Formula	Symmetry	System	Method	Result
InGaSe2	P3m1	+4.5% shear strain between [11-20] and [0001]	HSE06+D3	mean distance to the nearest neighbour 2.551 Å; shortest distance from In to its first shell of neighbours 2.605 Å; longest distance from In to its first shell of neighbours 2.621 Å
Mg2Cd4S3Se3	P3m1	+2% biaxial strain in the (0001) plane, other dimensions held	r2SCAN meta-GGA	mean distance to the nearest neighbour 2.576 Å; shortest distance from S to its first shell of neighbours 2.477 Å; longest distance from S to its first shell of neighbours 2.597 Å
Ga₂BAs₃	Imm2	fixed Ga₂BP₃ cell	r2SCAN meta-GGA	mean distance to the nearest neighbour 2.126 Å; mean distance from the As site to its first shell of neighbours 2.149 Å
NaSrP	P-62m	on the lattice of NaBaP	DFT (PBEsol)	mean distance to the nearest neighbour 3.086 Å; mean distance from the Sr site to its 15 nearest neighbours 3.642 Å
Ge₇STe₆	R3̄m	fixed Sn₇STe₆ cell	r2SCAN meta-GGA	mean distance to the nearest neighbour 3.132 Å; mean distance from the Ge site to its 6 nearest neighbours 3.145 Å
BaFe2SbAs	I4mm	on the lattice of BaMn2SbAs	DFT (PBEsol)	mean distance to the nearest neighbour 2.551 Å; mean distance from the Fe site to its 8 nearest neighbours 2.582 Å
ZrPtSSe3	P3m1	+2.25% biaxial strain in the (0001) plane, other dimensions held	r2SCAN+D3(BJ)	mean distance to the nearest neighbour 2.576 Å; shortest distance from Zr to its first shell of neighbours 2.578 Å; longest distance from Zr to its first shell of neighbours 2.709 Å
CdBi2Te2Se2	C2	on the lattice of CdIn2Te2Se2	HSE06 hybrid DFT	mean distance to the nearest neighbour 2.745 Å; mean distance from the Bi site to its 4 nearest neighbours 2.902 Å
GaAl₃N₄	P4̄m2	(100) biaxial strain, ε∥ = +2%, ε⊥ = 0	r2SCAN meta-GGA	mean distance to the nearest neighbour 1.919 Å; shortest distance from Ga to its first shell of neighbours 1.966 Å; longest distance from Ga to its first shell of neighbours 1.977 Å
Ta4GeSi7	Pmm2	on the lattice of W4GeSi7	r2SCAN meta-GGA	mean distance to the nearest neighbour 2.595 Å; mean distance from the Ta site to its 10 nearest neighbours 2.629 Å
HfSi₃C₄	P4̄m2	fixed TiSi₃C₄ cell	r2SCAN meta-GGA	mean distance to the nearest neighbour 1.899 Å; mean distance from the Hf site to its 4 nearest neighbours 2.089 Å
GaAl2N3	P-3m1	+1.2% shear strain between [0001] and [1-100]	r2SCAN meta-GGA	mean distance to the nearest neighbour 2.029 Å; shortest distance from Al to its first shell of neighbours 2.018 Å; longest distance from Al to its first shell of neighbours 2.043 Å
KLi₂SbS₄	I4̄2m	+1.5% shear, axes [110] and [001]	r2SCAN meta-GGA	mean distance to the nearest neighbour 2.491 Å; shortest distance from Sb to its first shell of neighbours 2.341 Å; longest distance from Sb to its first shell of neighbours 2.345 Å
LaSeO₃H	P2₁/m	fixed LaSeO₃F cell	HSE06 hybrid DFT	mean distance to the nearest neighbour 1.908 Å; mean distance from the H site to its 2 nearest neighbours 2.348 Å
ScNbMoGa	P4mm	+1% biaxial strain in the (110) plane, other dimensions held	r2SCAN meta-GGA	mean distance to the nearest neighbour 2.800 Å; shortest distance from Mo to its first shell of neighbours 2.719 Å; longest distance from Mo to its first shell of neighbours 2.942 Å
PdNiSi₂	Pmn2₁	fixed CoNiSi₂ cell	r2SCAN meta-GGA	mean distance to the nearest neighbour 2.251 Å; mean distance from the Pd site to its 10 nearest neighbours 2.474 Å